DFT results

FSG (SiOF) with 7 at.% F (modeled as Si36F8O68), reaction Si-F + HBr → Si-Br + HF of one molecule with one Si-F bond, attack at a single representative 1.58 Å bond, on a four-coordinate Si with F at 1.58 Å and O at 1.60, 1.62 and 1.62 Å, departing F bound to 1 Si by PBE0-D3(BJ) on r2SCAN+rVV10 geometries (remark: not checked against measurements; the glass is a bond-switching model) -> encounter complex energy relative to the infinitely separated molecule and glass -0.41 eV
hydrogenated amorphous silicon carbonitride (SiCN:H) with 21% H (modelled as Si46N32C26H28), reaction Si-N + HF → Si-F + H-N of one molecule with one Si-N bond, at one 1.77 Å bond picked for a low transition state, with the attacked Si bonded to 1 H and 3 N, and the leaving N to 3 Si at angles of 113° and 116° to the bond by r2SCAN+rVV10 (remark: not checked against measurements; the glass is a bond-switching model; this glass's gap and easiest reactions may be those of defects) -> encounter complex energy relative to the infinitely separated molecule and glass -0.54 eV
organosilicate glass (SiCOH) with two methyl groups to three Si (modelled as Si27C18O45H54), reaction Si-O + NH3 → Si-NH2 + H-O of one molecule with one Si-O bond, at one 1.63 Å bond picked for a low transition state, with the attacked Si bonded to 4 O, and the leaving O to 2 Si at an angle of 126° to the bond by r2SCAN+rVV10 (remark: not checked against measurements; the glass is a bond-switching model) -> encounter complex energy relative to the infinitely separated molecule and glass -0.41 eV
Si22C22O33H66 model of organosilicate glass (SiCOH) with a methyl-to-silicon ratio of 1, reaction Si-CH3 + H2 → Si-H + CH4 of one molecule with one Si-CH3 bond, for one 1.85 Å Si–C bond selected for low product energy, attacked Si coordinated by 3 O and 1 C, leaving C by 3 H and 1 Si, at 110°, 110° and 113° to the breaking bond by r2SCAN+rVV10 (remark: not checked against measurements; the glass is a bond-switching model) -> encounter complex energy relative to the infinitely separated molecule and glass 0.03 eV
amorphous SiOCN network in which 11% of the atoms are hydrogen (simulation cell Si40O40N18C10H14), reaction Si-C + H2O → Si-OH + H-C of one molecule with one Si-C bond, one typical site, d(Si–C) = 1.86 Å, ∠Si–C–X = 109°, 110° and 112° to this bond, attacked Si coordination 2 O + 1 N + 1 C, leaving C coordination 2 H + 2 Si by r2SCAN on r2SCAN+rVV10 geometries (remark: not checked against measurements; the glass is a bond-switching model) -> encounter complex energy relative to the infinitely separated molecule and glass -0.59 eV
SiOₓ (amorphous, x = 1.75, cell formula Si40O70), reaction Si-O + HF → Si-F + H-O of one molecule with one Si-O bond, one site chosen for a low TS energy: bond length 1.65 Å, Si under attack bound to 3 O and 1 Si, departing O bound to 2 Si, ∠Si–O–Si = 135° by rev-vdW-DF2 on r2SCAN+rVV10 geometries (remark: not checked against measurements; the glass is a bond-switching model) -> encounter complex energy relative to the infinitely separated molecule and glass -0.39 eV
amorphous SiOₓ with x = 1.5 (modelled as Si44O66), reaction Si-Si + HF → Si-F + H-Si of one molecule with one Si-Si bond, at one 2.32 Å bond picked as typical, with the attacked Si bonded to 3 O and 1 Si, and the leaving Si to 2 O and 2 Si at angles of 97°, 109° and 130° to the bond by r2SCAN+rVV10 (remark: not checked against measurements; the glass is a bond-switching model) -> encounter complex energy relative to the infinitely separated molecule and glass -0.13 eV
non-crystalline HfSiO4, reaction Hf-O + H2O → Hf-OH + H-O of one molecule with one Hf-O bond, representative scissile bond of 2.07 Å, attacked Hf center 6-fold coordinated by O, departing O 3-fold by Hf, angled 98° and 138° from that bond by rev-vdW-DF2 on r2SCAN+rVV10 geometries (remark: not checked against measurements; a learned potential made the glass; other bonds change too; the search is unsure in glasses with a metal) -> encounter complex energy relative to the infinitely separated molecule and glass -1.07 eV
amorphous SiO2 with one OH group to six Si (modelled as Si36O75H6), reaction Si-OH + H2 → Si-H + H2O of one molecule with one Si-OH bond, at one 1.62 Å bond picked as typical, with the attacked Si bonded to 4 O, and the leaving O to 1 H and 1 Si at an angle of 124° to the bond by rev-vdW-DF2 on r2SCAN+rVV10 geometries (remark: not checked against measurements; the glass is a bond-switching model) -> encounter complex energy relative to the infinitely separated molecule and glass 0.09 eV
organosilicate glass (SiCOH) with one methyl group to three Si (modelled as Si30C10O55H30), reaction Si-O + NH3 → Si-NH2 + H-O of one molecule with one Si-O bond, at one 1.63 Å bond picked for a low product, with the attacked Si bonded to 3 O and 1 C, and the leaving O to 2 Si at an angle of 151° to the bond by PBE0-D3(BJ) on r2SCAN+rVV10 geometries (remark: not checked against measurements; the glass is a bond-switching model) -> encounter complex energy relative to the infinitely separated molecule and glass -0.20 eV
phosphosilicate glass with one P to eight Si (modelled as Si32P4O74), reaction P-O + H2O → P-OH + H-O of one molecule with one P-O bond, at one 1.59 Å bond picked as typical, with the attacked P bonded to 4 O, and the leaving O to 2 P at an angle of 133° to the bond by PBE0-D3(BJ) on r2SCAN+rVV10 geometries (remark: not checked against measurements; the glass is a bond-switching model) -> encounter complex energy relative to the infinitely separated molecule and glass -0.47 eV
amorphous SiCN:H with a hydrogen content of 39 at.% (simulation cell Si36N22C28H54), reaction Si-H + H2O → Si-OH + H2 of one molecule with one Si-H bond, for one typical Si–H bond of length 1.49 Å, with Si bound to 1 H and 3 C and the departing H bound to 1 Si by rev-vdW-DF2 on r2SCAN+rVV10 geometries (remark: not checked against measurements; the glass is a bond-switching model) -> encounter complex energy relative to the infinitely separated molecule and glass -0.26 eV
hydrogenated amorphous silicon carbide (SiC:H) with 42% H (modelled as Si40C44H60), reaction Si-Si + H2O → Si-OH + H-Si of one molecule with one Si-Si bond, at one 2.4 Å bond picked as typical, with the attacked Si bonded to 1 H, 1 C and 2 Si, and the leaving Si to 3 C and 1 Si at angles of 89°, 111° and 119° to the bond by PBE0-D3(BJ) on r2SCAN+rVV10 geometries (remark: not checked against measurements; the glass is a bond-switching model) -> encounter complex energy relative to the infinitely separated molecule and glass -0.45 eV
Si28B6P4O75 glass (a borophosphosilicate with Si, B and P in the atomic proportions 14:3:2), reaction P=O + NH3 → P(NH2)-OH of one molecule with one P=O bond, at one 1.46 Å bond picked for a low product, with the attacked P bonded to 4 O, and the double bond's O to 1 P by r2SCAN+rVV10 (remark: not checked against measurements; the glass is a bond-switching model; other bonds change too) -> encounter complex energy relative to the infinitely separated molecule and glass -1.47 eV
amorphous GeS2, reaction S-S + HF → S-F + H-S of one molecule with one S-S bond, at one 2.02 Å bond picked for a low product and as typical, with the attacked S bonded to 1 S and 1 Ge, and the leaving S to 1 S and 1 Ge at an angle of 105° to the bond by PBE0-D3(BJ) on r2SCAN+rVV10 geometries (remark: not checked against measurements; a learned potential made the glass) -> encounter complex energy relative to the infinitely separated molecule and glass -0.31 eV
hydrogenated silicon nitride glass (SiN:H, H atomic fraction 20%) represented by Si44N62H26, reaction Si-N + HF → Si-F + H-N of one molecule with one Si-N bond, for one 1.76 Å bond chosen as representative, with 4 N around the Si under attack and 1 H plus 2 Si around the leaving N, at 103° and 121° to the bond by PBE0-D3(BJ) on r2SCAN+rVV10 geometries (remark: not checked against measurements; the glass is a bond-switching model) -> encounter complex energy relative to the infinitely separated molecule and glass -0.06 eV
non-crystalline Ta2O5, reaction Ta-O + NH3 → Ta-NH2 + H-O of one molecule with one Ta-O bond, representative scissile bond of 2.13 Å, attacked Ta center 6-fold coordinated by O, departing O 3-fold by Ta, angled 98° and 147° from that bond by PBE0-D3(BJ) on r2SCAN+rVV10 geometries (remark: not checked against measurements; a learned potential made the glass; the search is unsure in glasses with a metal) -> encounter complex energy relative to the infinitely separated molecule and glass -0.01 eV
a-Si:H with 10 at.% H (H12Si108 model), reaction Si-Si + HF → Si-F + H-Si of one molecule with one Si-Si bond, single site chosen for low TS energy: bond length 2.45 Å, attacked Si bound to 4 Si, leaving Si bound to 4 Si at 102°, 114° and 118° to the reacting bond by r2SCAN+rVV10 (remark: not checked against measurements; a learned potential made the glass; some cells of the glass have a lower form) -> encounter complex energy relative to the infinitely separated molecule and glass -0.24 eV
amorphous SiO2 of ordinary density, built by bond switching, reaction Si-O + HF → Si-F + H-O of one molecule with one Si-O bond, at one 1.62 Å bond picked for a low transition state, with the attacked Si bonded to 4 O, and the leaving O to 2 Si at an angle of 122° to the bond by PBE0-D3(BJ) on r2SCAN+rVV10 geometries (remark: not checked against measurements; the glass is a bond-switching model) -> encounter complex energy relative to the infinitely separated molecule and glass -0.38 eV
sp²-bonded amorphous phase of BN, reaction B-N + H2 → B-H + H-N of one molecule with one B-N bond, single reaction site chosen for low ETS and low E_product, 1.51 Å bond, first shell of attacked B: 3 N, of leaving N: 3 B, θ at N = 105° and 135° relative to the bond by PBE0-D3(BJ) on r2SCAN+rVV10 geometries (remark: not checked against measurements; the glass is a bond-switching model) -> encounter complex energy relative to the infinitely separated molecule and glass 0.06 eV
amorphous Al3O3N, reaction Al-O + H2O → Al-OH + H-O of one molecule with one Al-O bond, at one 1.85 Å bond picked for a low transition state, with the attacked Al bonded to 4 O and 1 N, and the leaving O to 3 Al at angles of 132° and 139° to the bond by rev-vdW-DF2 on r2SCAN+rVV10 geometries (remark: not checked against measurements; a learned potential made the glass; other bonds change too; the search is unsure in glasses with a metal) -> encounter complex energy relative to the infinitely separated molecule and glass 0.09 eV
non-crystalline GeO2, reaction Ge-O + H2 → Ge-H + H-O of one molecule with one Ge-O bond, at one Ge–O–Ge bridge of 114° chosen for a low-energy transition state and product, scissile bond 1.77 Å, 4 O around the attacked Ge, 2 Ge around the leaving O by PBE0-D3(BJ) on r2SCAN+rVV10 geometries (remark: not checked against measurements; a learned potential made the glass) -> encounter complex energy relative to the infinitely separated molecule and glass 0.19 eV
non-crystalline InGaZnO4, reaction Ga-O + H2 → Ga-H + H-O of one molecule with one Ga-O bond, local geometry of one site picked for a low-energy final state: 1.84 Å bond from the attacked Ga (4 O ligands) to the leaving O (bound to 2 Ga and 1 Zn, angles to the bond 89° and 96°) by r2SCAN+rVV10 (remark: not checked against measurements; a learned potential made the glass; the search is unsure in glasses with a metal) -> encounter complex energy relative to the infinitely separated molecule and glass 0.91 eV
amorphous SiBCN with 8% H (modelled as Si28B24N54C8H10), reaction B-N + NH3 → B-NH2 + H-N of one molecule with one B-N bond, at one 1.45 Å bond picked as typical, with the attacked B bonded to 2 N and 1 C, and the leaving N to 1 B and 2 Si at angles of 104° and 116° to the bond by PBE0-D3(BJ) on r2SCAN+rVV10 geometries (remark: not checked against measurements; the glass is a bond-switching model; other bonds change too; this glass's gap and easiest reactions may be those of defects) -> encounter complex energy relative to the infinitely separated molecule and glass -1.37 eV